Calculated properties

hexagonal NiGaO3 (space group P6_3/mmc), under biaxial strain of -1% in the (11-20) plane
functional: SevenNet-0 (machine-learned potential)
elastic strain energy: 0.782 meV atom⁻¹
⟨σ∥⟩ (tension positive): -1.153 GPa

In3GaAl2Sb6 (space group P-4m2)
functional: evGW@r²SCAN
calculated electronic band gap: 1.06 eV

TaNbRh4Al6 (space group I4/mmm)
functional: r²SCAN+rVV10+SOC
formation enthalpy: -0.86 eV/atom

SrPbAlNbO6 (space group F-43m)
functional: DFT (PBEsol)
remark: doubtful
hole conductivity effective mass (directional harmonic mean): 0.936 mₑ

monoclinic Ba4Se2BrCl3 (space group Cm)
functional: DFT (PBEsol)
calculated minimum direct band gap: 3.205 eV

rhombohedral Ba2AuO2I (space group R-3m)
functional: PET-OMAD-S (machine-learned potential)
lowest optical-branch frequency at the BZ center (negative for an imaginary mode): 35.66 cm-1
direction-averaged lattice contribution to the thermal conductivity at room temperature: 1.795 W/m·K
lattice contribution to the thermal conductivity normal to the c axis at room temperature: 1.922 W/m·K
c-axis phonon thermal conductivity κph at room temperature: 1.542 W/m·K
isotropic average of the lattice thermal conductivity tensor at room temperature in the absence of isotopic disorder: 1.797 W/m·K

Cs2Na2TiTe4 (space group C222)
functional: DFT (LDA)
atomic volume: 37.5 Å³ per atom

orthorhombic CrNiIrPt (space group Pmmm)
functional: HISS
calculated electronic band gap: 0.00 eV

monoclinic Ag2CdGeTe2Se2 (space group C2)
functional: hybrid DFT (HSE06)
calculated electronic band gap: 0.73 eV

tetragonal MgZnSn2As4 (space group I-4), under biaxial strain of +2% in the (100) plane
functional: hybrid DFT (HSE06)
calculated electronic band gap: 0.75 eV

monoclinic AlGa3GeO8 (space group Cm)
functional: DFT (PBEsol)
hole conductivity effective mass (directional harmonic mean): 3.026 mₑ
polycrystalline shear modulus in the Voigt-Reuss-Hill approximation: 82.23 GPa
modulus of elasticity (Hill average): 211.6 GPa
highest zone-center phonon frequency of the computed cell: 800.3 cm-1
formation energy referenced to the C2/m phases of Ga4GeO8 and Al4GeO8: -4.054 meV atom⁻¹
Hill-averaged Poisson ratio: 0.286

rhombohedral Mn2Ge2STe3 (space group R3m)
functional: hybrid DFT (HSE06)
remark: not the ground state
formation enthalpy: -0.38 eV/atom